DFT results

native-oxide Si-H bond rupture by HF in aqueous media (Si(OSiH$_{3}$)$_{3}$-H cluster model of the oxide on silicon), 3 additional explicit H₂O, etchant at 1 mol L⁻¹, associative reaction path / LC-ωPBE-D3(BJ)/SMD//B3LYP-D4 (remark: this method missed its lab check) / Gibbs free energy of association of the separated reactants into the reactant complex at 25 °C 36.3 kJ/mol / activation free energy ΔG‡ from the isolated reactants to TS1 at 25 °C (H transfer with formation of the Si-F bond) 62.7 kJ/mol / free energy of the adduct intermediate relative to the isolated reactants at 25 °C 56.3 kJ/mol / Gibbs energy ΔG of the second TS (silicon–hydrogen bond cleavage and 2 hydrogen transfers) relative to the separate reactants at 25 °C 85.3 kJ/mol / Gibbs free energy of the product complex relative to the separated reactants at 25 °C -63.9 kJ/mol
Ga-P bond-breaking step in wet etching of GaP (modeled by the Ga(OH)$_{2}$(H$_{2}$O)-PH$_{2}$ cluster) by liquid water, neat H₂O, hydrolytic route, 4 added explicit H₂O / r2SCAN-D4/SMD//B3LYP-D4 (remark: this method missed its lab check; includes the metal's uptake of water; the metal may hold too few waters) / Gibbs free energy of association of the separated reactants into the reactant complex at 25 °C -22.6 kJ/mol / Gibbs energy of the first transition state relative to the separated reactants (2 H transfers, 25 °C) 36.5 kJ/mol / Gibbs free energy of the intermediate (bond intact, no new ligand other than water on the metal) relative to the separated reactants at 25 °C -1.3 kJ/mol / Gibbs free energy of the product complex relative to the separated reactants at 25 °C -20.4 kJ/mol
Hf-O bond-breaking step in wet etching of HfO$_{2}$ (modeled by the Hf(OH)$_{2}$F-OHf(OH)$_{3}$ cluster) by liquid water, neat H₂O, hydrolytic route, 3 added explicit H₂O / ωB97M-V/SMD//B3LYP-D4 (remark: this method missed its lab check; includes the metal's uptake of water; the metal may hold too few waters; forms with a further bridge, which can be much lower, were left out) / Gibbs free energy of association of the separated reactants into the reactant complex at 25 °C -124.9 kJ/mol / G(TS) − ΣG(isolated reactants) for Hf–O bond cleavage at 25 °C -65.5 kJ/mol / Gibbs free energy of the product complex relative to the separated reactants at 25 °C -79.8 kJ/mol
HF attack on a Si(GeH$_{3}$)$_{3}$-GeH$_{3}$ cluster representing SiGe with Si–Ge bond rupture in aqueous medium, 3 additional explicit H₂O, etchant at 1 mol L⁻¹, associative reaction path / PBE0-D3(BJ)/SMD//B3LYP-D4 (remark: this method missed its lab check) / Gibbs free energy of association of the separated reactants into the reactant complex at 25 °C 26.5 kJ/mol / ΔG(separated reactants → TS1) for Si-F formation with 2 H transfers at 25 °C 106.0 kJ/mol / free-energy difference at 25 °C (first intermediate, an adduct, minus separated reactants) 91.8 kJ/mol / relative Gibbs energy ΔG of INT2 (bond cleaved, incoming group bound to the central atom, 25 °C, separated reactants as zero) 114.7 kJ/mol / Gibbs energy ΔG of transition state 3 (involving 2 hydrogen transfers) at 25 °C referenced to the reactants at infinite separation 118.0 kJ/mol / Gibbs free energy of the product complex relative to the separated reactants at 25 °C 11.6 kJ/mol
aqueous-phase scission of the Si-C linkage by OH⁻ in the Si(OSiH$_{3}$)(OH)$_{2}$-CH$_{3}$ cluster representing an organosilicate low-κ dielectric, 3 additional explicit H₂O, etchant at 1 mol L⁻¹, associative reaction path / ωB97M-V/SMD//B3LYP-D4 (remark: this method missed its lab check) / Gibbs free energy of association of the separated reactants into the reactant complex at 25 °C -6.4 kJ/mol / activation free energy ΔG‡ from the isolated reactants to TS1 at 25 °C (H transfer with formation of the Si-O bond) 52.7 kJ/mol / free energy of the adduct intermediate relative to the isolated reactants at 25 °C 26.4 kJ/mol / relative free energy of TS2 at 25 °C (Si-C cleavage and H transfer, separated reactants taken as zero) 119.1 kJ/mol / Gibbs free energy of the product complex relative to the separated reactants at 25 °C -101.4 kJ/mol
aqueous cleavage of the Si-N bond of Si(SiH3)(NH2)2-NHSiH3 (a cluster model of silicon-rich nitride) by HF2⁻, 3 additional explicit H₂O, etchant at 1 mol L⁻¹, associative reaction path / r2SCAN-D4/SMD//B3LYP-D4 (remark: this method missed its lab check) / Gibbs free energy of association of the separated reactants into the reactant complex at 25 °C 19.0 kJ/mol / relative Gibbs energy of TS1 (Si-F formation, 25 °C, separated reactants taken as zero) 25.9 kJ/mol / free-energy difference at 25 °C (first intermediate, an adduct, minus separated reactants) -39.2 kJ/mol / relative free energy of TS2 at 25 °C (Si-F bond formation, separated reactants taken as zero) 21.2 kJ/mol / ΔG(IM2) relative to isolated reactants (adduct, T = 25 °C) -8.9 kJ/mol / G(TS3, H transfer) − G(isolated reactants) at 25 °C 8.9 kJ/mol
Si–N bond rupture upon HCl attack on the silicon nitride model compound Si(OH)$_{3}$-NHSiH$_{3}$ in aqueous media, 3 additional explicit water molecules, 1 M preassociated etchant, associative pathway / ωB97M-V/C-PCM//B3LYP-D4 (remark: this method missed its lab check) / Gibbs free energy of association of the separated reactants into the reactant complex at 25 °C -5.4 kJ/mol / relative Gibbs energy of TS1 (Si-Cl formation, 25 °C, separated reactants taken as zero) 24.4 kJ/mol / free energy of the adduct intermediate relative to the isolated reactants at 25 °C 20.7 kJ/mol / Gibbs free energy change ΔG on going from the separated reactants to the second TS (Si–N scission) at 25 °C 42.6 kJ/mol / Gibbs free energy of the product complex relative to the separated reactants at 25 °C 5.3 kJ/mol
aqueous cleavage of the Si-O bond of SiF2-O in the ring SiF2O(SiH2O)3 (a cluster model of SiO2) by HF2⁻, 3 additional explicit H₂O, etchant at 1 mol L⁻¹, associative reaction path / PBE0-D3(BJ)/SMD//B3LYP-D4 (remark: this method missed its lab check) / Gibbs free energy of association of the separated reactants into the reactant complex at 25 °C 25.7 kJ/mol / relative Gibbs energy of TS1 (Si-F formation, 25 °C, separated reactants taken as zero) 33.5 kJ/mol / free-energy difference at 25 °C (first intermediate, an adduct, minus separated reactants) 0.9 kJ/mol / Gibbs free energy of TS2 (Si–F bond formation and 2 H transfers) relative to the separated reactants at 25 °C 30.5 kJ/mol / ΔG(IM2) relative to isolated reactants (adduct, T = 25 °C) 7.8 kJ/mol / relative Gibbs energy of intermediate 3 (adduct, 25 °C, separated reactants = 0) 3.8 kJ/mol
H$_{2}$SO$_{4}$ attack on an Al(OH)$_{2}$(H$_{2}$O)-NHAl(OH)$_{2}$(H$_{2}$O) cluster representing AlN with Al–N bond rupture in aqueous medium, 3 extra explicit H2O, [preassociated etchant] = 1 M, via initial coordination of the entering group to the metal / PBE0-D3(BJ)/SMD//B3LYP-D4 (remark: this method missed its lab check; includes the metal's uptake of water; the metal may hold too few waters; forms with a further bridge, which can be much lower, were left out) / Gibbs free energy of association of the separated reactants into the reactant complex at 25 °C -43.0 kJ/mol / activation free energy ΔG‡ from the isolated reactants to TS1 at 25 °C (H transfer with formation of the Al-O bond) -32.9 kJ/mol / free energy at 25 °C of the intermediate with the bond unbroken and a new non-aqua ligand on the metal centre, relative to the isolated reactants -86.9 kJ/mol / Gibbs free energy change ΔG on going from the separated reactants to the second TS (Al–N scission) at 25 °C -7.1 kJ/mol / Gibbs free energy of the product complex relative to the separated reactants at 25 °C -102.4 kJ/mol
aqueous oxidation of the Si-Si bond of SiH(OH)-SiH2 in the ring SiH(OH)(SiH2)4 (a cluster model of amorphous silicon) by HO2⁻, with 3 extra water molecules treated explicitly, 1 mol L⁻¹ etchant, oxidation via a multistep mechanism / ωB97M-V/SMD//B3LYP-D4 (remark: this method missed its lab check) / Gibbs free energy of association of the separated reactants into the reactant complex at 25 °C -14.3 kJ/mol / relative Gibbs energy of TS1 (Si-O formation, 25 °C, separated reactants taken as zero) 11.5 kJ/mol / free energy of the adduct intermediate relative to the isolated reactants at 25 °C -10.6 kJ/mol / free energy of the second transition state (Si–O bond forming, Si–Si and O–O bonds breaking, hydrogen transfer) with respect to the isolated reactants at 25 °C 5.6 kJ/mol / Gibbs free energy of the product complex relative to the separated reactants at 25 °C -539.0 kJ/mol
acid hydrolysis of the Ti–O bond in the TiO$_{2}$ cluster model TiF$_{3}$-OTi(OH)$_{3}$ by aqueous H$_{3}$O⁺, hydrolysis in 1 M etchant with 3 extra explicit solvent waters / ωB97M-V/SMD//B3LYP-D4 (remark: this method missed its lab check; probably too high, as the hydronium must stay beside the bond; includes the metal's uptake of water; the metal may hold too few waters; forms with a further bridge, which can be much lower, were left out) / Gibbs free energy of association of the separated reactants into the reactant complex at 25 °C -15.9 kJ/mol / G(TS) − ΣG(isolated reactants) for Ti–O bond cleavage at 25 °C 41.5 kJ/mol / Gibbs free energy of the product complex relative to the separated reactants at 25 °C 35.2 kJ/mol
the aqueous cleavage of the Hf-N bond of Hf(OH)3-NHHf(OH)3 (a cluster model of the oxidised surface of a nitride of Hf) by water, 3 further explicit waters, in pure water, hydrolysis / LC-ωPBE-D3(BJ)/SMD//B3LYP-D4 (remark: this method missed its lab check; includes the metal's uptake of water; the metal may hold too few waters; forms with a further bridge, which can be much lower, were left out) / Gibbs free energy of association of the separated reactants into the reactant complex at 25 °C -151.4 kJ/mol / G(TS) − ΣG(isolated reactants) for Hf–N bond cleavage at 25 °C -100.3 kJ/mol / Gibbs free energy of the product complex relative to the separated reactants at 25 °C -203.1 kJ/mol
the aqueous cleavage of the P-O bond of PO(OH)2-OSi(OH)3 (a cluster model of phosphosilicate glass) by F⁻, 3 further explicit waters, etchant at 1 mol/L, associative path / r2SCAN-D4/SMD//B3LYP-D4 (remark: this method missed its lab check) / Gibbs free energy of association of the separated reactants into the reactant complex at 25 °C -44.7 kJ/mol / activation free energy ΔG‡ from the isolated reactants to TS1 at 25 °C (H transfer with formation of the P-F bond) 65.1 kJ/mol / free energy of the adduct intermediate relative to the isolated reactants at 25 °C 51.8 kJ/mol / ΔG(TS2, P–O cleavage + H transfer) vs. separated reactants at 25 °C 65.3 kJ/mol / Gibbs free energy of the product complex relative to the separated reactants at 25 °C -46.7 kJ/mol
reaction Si(OH)$_{2}$F-OSiH$_{3}$ + HO$_{2}$⁻ (aq, Si-O cleavage, anion O-O bond kept, SiO$_{2}$ cluster model), 3 additional explicit H₂O, etchant at 1 mol L⁻¹, associative reaction path / DLPNO-CCSD(T)/CBS//B3LYP-D4 plus ωB97M-V/SMD solvation (remark: this method missed its lab check) / Gibbs free energy of association of the separated reactants into the reactant complex at 25 °C -25.8 kJ/mol / relative Gibbs energy of TS1 (Si-O formation, 25 °C, separated reactants taken as zero) 11.0 kJ/mol / free energy of the adduct intermediate relative to the isolated reactants at 25 °C -19.6 kJ/mol / Gibbs free energy change ΔG on going from the separated reactants to the second TS (Si–O scission) at 25 °C 46.8 kJ/mol / Gibbs free energy of the product complex relative to the separated reactants at 25 °C 3.5 kJ/mol
Si–Si backbond rupture by OH⁻ in an aqueous medium at a Si(100) site modeled as SiH$_{2}$-Si on an edge of a Si10 cage with H termination, 3 additional explicit H₂O, etchant at 1 mol L⁻¹, associative reaction path / LC-ωPBE-D3(BJ)/SMD//B3LYP-D4 (remark: this method missed its lab check) / Gibbs free energy of association of the separated reactants into the reactant complex at 25 °C 30.1 kJ/mol / relative Gibbs energy of TS1 (Si-O formation, 25 °C, separated reactants taken as zero) 58.0 kJ/mol / free-energy difference at 25 °C (first intermediate, an adduct, minus separated reactants) 44.5 kJ/mol / ΔG(separated reactants → TS2) for Si–Si bond cleavage at 25 °C 67.5 kJ/mol / relative Gibbs energy ΔG of INT2 (bond cleaved, incoming group bound to the central atom, 25 °C, separated reactants as zero) 44.8 kJ/mol / G(TS3, H transfer) − G(isolated reactants) at 25 °C 50.6 kJ/mol
the aqueous cleavage of the Y-O bond of Y(OH)2(H2O)-OSi(OH)3 (a cluster model of a silicate of Y) by OH⁻, 3 further explicit waters, etchant at 1 mol/L, hydrolysis / ωB97M-V/C-PCM//B3LYP-D4 (remark: this method missed its lab check; includes the metal's uptake of water; the metal may hold too few waters; forms with a further bridge, which can be much lower, were left out) / Gibbs free energy of association of the separated reactants into the reactant complex at 25 °C -108.1 kJ/mol / G(TS) − ΣG(isolated reactants) for Y–O bond cleavage at 25 °C -64.5 kJ/mol / Gibbs free energy of the product complex relative to the separated reactants at 25 °C -55.2 kJ/mol
reaction in which H$_{2}$O$_{2}$ oxidizes the Si-Si bond of the silicon model cluster SiH(OH)$_{2}$-SiH$_{3}$ in water, with 3 extra water molecules treated explicitly, 1 mol L⁻¹ etchant, oxidation via a multistep mechanism / DLPNO-CCSD(T)/CBS//B3LYP-D4 plus ωB97M-V/SMD solvation (remark: this method missed its lab check) / Gibbs free energy of association of the separated reactants into the reactant complex at 25 °C 22.6 kJ/mol / ΔG(separated reactants → TS1) for Si-O formation with 3 H transfers at 25 °C 87.5 kJ/mol / free energy of the adduct intermediate relative to the isolated reactants at 25 °C 47.6 kJ/mol / G(TS2) − G(separated reactants) at 25 °C (TS2: Si–O formation, Si–Si and O–O cleavage, 2 H transfers) 95.5 kJ/mol / Gibbs free energy of the product complex relative to the separated reactants at 25 °C -541.6 kJ/mol
HF attack on a Si(OSiH$_{3}$)F$_{2}$-OSiH$_{3}$ cluster representing SiO$_{2}$ with Si–O bond rupture in aqueous medium, no further explicit waters, etchant at 1 mol/L, associative path / LC-ωPBE-D3(BJ)/SMD//B3LYP-D4 (remark: this method missed its lab check) / Gibbs free energy of association of the separated reactants into the reactant complex at 25 °C 29.3 kJ/mol / activation free energy ΔG‡ from the isolated reactants to TS1 at 25 °C (H transfer with formation of the Si-F bond) 109.6 kJ/mol / free energy of the adduct intermediate relative to the isolated reactants at 25 °C 28.0 kJ/mol / Gibbs free energy change ΔG on going from the separated reactants to the second TS (Si–O scission) at 25 °C 30.6 kJ/mol / Gibbs free energy of the product complex relative to the separated reactants at 25 °C 16.3 kJ/mol
Si–O bond cleavage in Si(OH)$_{3}$-OGe(OH)$_{3}$ (a cluster model of SiGe oxide) by HF and H$_{3}$O⁺ in aqueous solution, 3 additional explicit water molecules, 1 M preassociated etchant, associative pathway / ωB97M-V/SMD//B3LYP-D4 (remark: this method missed its lab check) / Gibbs free energy of association of the separated reactants into the reactant complex at 25 °C 15.0 kJ/mol / activation free energy ΔG‡ from the isolated reactants to TS1 at 25 °C (H transfer with formation of the Si-F bond) 56.8 kJ/mol / free-energy difference at 25 °C (first intermediate, an adduct, minus separated reactants) 26.9 kJ/mol / ΔG(IM2) relative to isolated reactants (adduct, T = 25 °C) 15.7 kJ/mol / ΔG(TS3, Si–O cleavage) vs. separated reactants at 25 °C 27.4 kJ/mol / Gibbs free energy of the product complex relative to the separated reactants at 25 °C 3.2 kJ/mol
the aqueous cleavage of the Ge-O bond of Ge(OH)3-OGeH3 (a cluster model of GeO2) by H3PO4, 3 further explicit waters, etchant at 1 mol/L, associative path / LC-ωPBE-D3(BJ)/SMD//B3LYP-D4 (remark: this method missed its lab check) / Gibbs free energy of association of the separated reactants into the reactant complex at 25 °C 18.2 kJ/mol / relative Gibbs energy of TS1 (Ge-O formation, 25 °C, separated reactants taken as zero) 31.6 kJ/mol / free-energy difference at 25 °C (first intermediate, an adduct, minus separated reactants) 23.2 kJ/mol / Gibbs free energy of the second transition state (H transfer) relative to the separated reactants at 25 °C 25.5 kJ/mol / ΔG(IM2) relative to isolated reactants (adduct, T = 25 °C) 29.2 kJ/mol / ΔG(TS3, Ge–O cleavage) vs. separated reactants at 25 °C 39.8 kJ/mol
cleavage of the Ge-H bond in Ge(OH)$_{3}$-H by aqueous F⁻, 3 additional explicit H₂O, etchant at 1 mol L⁻¹, associative reaction path / DLPNO-CCSD(T)/CBS//B3LYP-D4 plus ωB97M-V/SMD solvation (remark: this method missed its lab check) / Gibbs free energy of association of the separated reactants into the reactant complex at 25 °C 23.5 kJ/mol / relative Gibbs energy of TS1 (Ge-F formation, 25 °C, separated reactants taken as zero) 38.5 kJ/mol / free-energy difference at 25 °C (first intermediate, an adduct, minus separated reactants) 39.0 kJ/mol / Gibbs free energy change ΔG on going from the separated reactants to the second TS (Ge–H scission) at 25 °C 159.8 kJ/mol / relative Gibbs energy ΔG of INT2 (bond cleaved, incoming group bound to the central atom, 25 °C, separated reactants as zero) 145.7 kJ/mol / Gibbs energy ΔG of transition state 3 (involving 2 hydrogen transfers) at 25 °C referenced to the reactants at infinite separation 160.1 kJ/mol
wet-etch step in which aqueous F⁻ breaks the Si-Ge bond of the SiGe cluster model Si(GeH$_{3}$)$_{2}$F-GeH$_{3}$, 3 additional explicit H₂O, etchant at 1 mol L⁻¹, associative reaction path / r2SCAN-D4/SMD//B3LYP-D4 (remark: this method missed its lab check) / Gibbs free energy of association of the separated reactants into the reactant complex at 25 °C 35.1 kJ/mol / free-energy difference at 25 °C (first intermediate, an adduct, minus separated reactants) 12.7 kJ/mol / Gibbs free energy change ΔG on going from the separated reactants to the second TS (Si–Ge scission) at 25 °C 46.1 kJ/mol / relative Gibbs energy ΔG of INT2 (bond cleaved, incoming group bound to the central atom, 25 °C, separated reactants as zero) 48.9 kJ/mol / G$_{rel}$ of intermediate 3 (bond cleaved, new substituent on the central atom, 25 °C, zero at isolated reactants) 47.4 kJ/mol / ΔG(TS4) vs. separated reactants (H transfer, 25 °C) 44.0 kJ/mol
reaction of the F⁻ ion with SiH(SiH$_{3}$)$_{2}$-H (a cluster model of Si) in water that breaks the Si-H bond, 2 additional explicit H₂O, etchant at 1 mol L⁻¹, associative reaction path / ωB97M-V/C-PCM//B3LYP-D4 (remark: this method missed its lab check) / Gibbs free energy of association of the separated reactants into the reactant complex at 25 °C 29.9 kJ/mol / relative Gibbs energy of TS1 (Si-F formation, 25 °C, separated reactants taken as zero) 46.2 kJ/mol / free energy of the adduct intermediate relative to the isolated reactants at 25 °C 36.6 kJ/mol / ΔG$_{TS2}$ (Si-H breaking + H transfer, T = 25 °C, relative to the free reactants) 115.3 kJ/mol / Gibbs free energy of the product complex relative to the separated reactants at 25 °C -20.1 kJ/mol
the aqueous cleavage of the Si-C bond of Si(CH2SiH3)2F-CH2SiH3 (a cluster model of SiC or SiCO) by HF2⁻, 3 further explicit waters, etchant at 1 mol/L, direct path with no adduct / ωB97M-V/SMD//B3LYP-D4 (remark: this method missed its lab check) / Gibbs free energy of association of the separated reactants into the reactant complex at 25 °C 26.6 kJ/mol / Gibbs energy of the transition state relative to the separated reactants (Si-F forms, Si-C breaks and H transfer, 25 °C) 153.7 kJ/mol / Gibbs free energy of the product complex relative to the separated reactants at 25 °C -73.2 kJ/mol
the aqueous oxidation of the Si-Si bond of Si(OH)-Si at a corner of a ten-atom cage cut from silicon and capped with H, as on a (111) face (a cluster model of silicon) by HO2⁻, 3 further explicit waters, etchant at 1 mol/L, multistep oxidation / LC-ωPBE-D3(BJ)/SMD//B3LYP-D4 (remark: this method missed its lab check) / Gibbs free energy of association of the separated reactants into the reactant complex at 25 °C -6.8 kJ/mol / relative Gibbs energy of TS1 (Si-O formation, 25 °C, separated reactants taken as zero) 33.2 kJ/mol / free energy of the adduct intermediate relative to the isolated reactants at 25 °C 19.6 kJ/mol / free energy of the second transition state (Si–O bond forming, Si–Si and O–O bonds breaking, hydrogen transfer) with respect to the isolated reactants at 25 °C 44.2 kJ/mol / Gibbs free energy of the product complex relative to the separated reactants at 25 °C -496.9 kJ/mol
aqueous cleavage of the Si-Si bond of SiH2(OH)-SiH2PH2 (a cluster model of phosphorus-doped silicon) by water, extra explicit H2O: 3, medium: pure water, mechanism: direct with no adduct / PBE0-D3(BJ)/SMD//B3LYP-D4 (remark: this method missed its lab check) / Gibbs free energy of association of the separated reactants into the reactant complex at 25 °C 10.9 kJ/mol / free-energy barrier from the infinitely separated reactants to the first TS at 25 °C (Si–O bond formation, Si–Si bond rupture and H transfer) 102.6 kJ/mol / ΔG(separated reactants → intermediate) at 25 °C, with the bond cleaved and a new substituent on the central atom 74.0 kJ/mol / Gibbs free energy of the second transition state (H transfer) relative to the separated reactants at 25 °C 74.2 kJ/mol / Gibbs free energy of the product complex relative to the separated reactants at 25 °C -69.3 kJ/mol
aqueous-phase H$_{2}$O$_{2}$ oxidation of the Ge-H bond in the GeH(GeH$_{3}$)F-H cluster model of Ge, with 3 extra water molecules treated explicitly, 1 mol L⁻¹ etchant, oxidation via a multistep mechanism / r2SCAN-D4/SMD//B3LYP-D4 (remark: this method missed its lab check) / Gibbs free energy of association of the separated reactants into the reactant complex at 25 °C 24.9 kJ/mol / free energy of the adduct intermediate relative to the isolated reactants at 25 °C 55.1 kJ/mol / Gibbs free energy of TS2 (H–O bond formation, Ge–H and O–O bond cleavage) relative to the separated reactants at 25 °C 101.1 kJ/mol / Gibbs free energy of the product complex relative to the separated reactants at 25 °C -362.1 kJ/mol
reaction of Si(NH$_{2}$)$_{3}$-NHSi(NH$_{2}$)$_{3}$ (SiN cluster model) with liquid water to break the Si-N bond, in neat water with 3 additional explicit waters, associative route / PBE0-D3(BJ)/SMD//B3LYP-D4 (remark: this method missed its lab check) / Gibbs free energy of association of the separated reactants into the reactant complex at 25 °C -7.7 kJ/mol / relative Gibbs energy of TS1 (Si-O formation, 25 °C, separated reactants taken as zero) 64.1 kJ/mol / free-energy difference at 25 °C (first intermediate, an adduct, minus separated reactants) -14.5 kJ/mol / ΔG‡ of TS2 (2 H transfers) measured from the separated reactants at 25 °C 20.4 kJ/mol / ΔG(IM2) relative to isolated reactants (adduct, T = 25 °C) 2.5 kJ/mol / ΔG(TS3, Si–N cleavage) vs. separated reactants at 25 °C 20.4 kJ/mol
Si–O hydrolysis assisted by H$_{3}$PO$_{4}$(aq) in borosilicate glass modeled as the Si(OH)$_{3}$–OB(OH)$_{2}$ cluster, 3 additional explicit H₂O, etchant at 1 mol L⁻¹, associative reaction path / PBE0-D3(BJ)/SMD//B3LYP-D4 (remark: this method missed its lab check) / Gibbs free energy of association of the separated reactants into the reactant complex at 25 °C 15.2 kJ/mol / relative Gibbs energy of TS1 (Si-O formation, 25 °C, separated reactants taken as zero) 67.8 kJ/mol / free-energy difference at 25 °C (first intermediate, an adduct, minus separated reactants) 54.5 kJ/mol / ΔG‡ of TS2 (2 H transfers) measured from the separated reactants at 25 °C 62.9 kJ/mol / ΔG(IM2) relative to isolated reactants (adduct, T = 25 °C) 62.4 kJ/mol / TS3 free energy vs. free reactants (H transfer with Si-O bond rupture, 25 °C) 61.0 kJ/mol
aqueous cleavage of the Si-N bond of Si(NH2)3-N(SiH3)2 (a cluster model of silicon nitride) by H2O2 (keeping its O-O bond), 3 further explicit waters, etchant at 1 mol/L / LC-ωPBE-D3(BJ)/SMD//B3LYP-D4 (remark: this method missed its lab check) / Gibbs free energy of association of the separated reactants into the reactant complex at 25 °C 13.1 kJ/mol / Gibbs free energy of the product complex relative to the separated reactants at 25 °C -20.0 kJ/mol
reaction of Si(OH)3-NHSi(OH)3 (SiN cluster model) with liquid water to break the Si-N bond, 3 further explicit waters, in pure water, associative path / ωB97M-V/SMD//B3LYP-D4 (remark: this method missed its lab check) / Gibbs free energy of association of the separated reactants into the reactant complex at 25 °C 5.4 kJ/mol / relative Gibbs energy of TS1 (Si-O formation, 25 °C, separated reactants taken as zero) 64.4 kJ/mol / free-energy difference at 25 °C (first intermediate, an adduct, minus separated reactants) 61.2 kJ/mol / ΔG‡ of TS2 (2 H transfers) measured from the separated reactants at 25 °C 74.2 kJ/mol / ΔG(IM2) relative to isolated reactants (adduct, T = 25 °C) 18.7 kJ/mol / ΔG(TS3, Si–N cleavage) vs. separated reactants at 25 °C 21.2 kJ/mol
the aqueous cleavage of the Si-Si bond of Si(SiH3)(OH)2-SiH3 (a cluster model of silicon) by water (helped by HF), 3 further explicit waters, etchant at 1 mol/L, direct path with no adduct / ωB97M-V/SMD//B3LYP-D4 (remark: this method missed its lab check) / Gibbs free energy of association of the separated reactants into the reactant complex at 25 °C 25.2 kJ/mol / free-energy barrier from the infinitely separated reactants to the first TS at 25 °C (Si–O bond formation, Si–Si bond rupture and H transfer) 99.2 kJ/mol / ΔG(separated reactants → intermediate) at 25 °C, with the bond cleaved and a new substituent on the central atom 93.9 kJ/mol / ΔG‡ of TS2 (2 H transfers) measured from the separated reactants at 25 °C 95.0 kJ/mol / Gibbs free energy of the product complex relative to the separated reactants at 25 °C -88.5 kJ/mol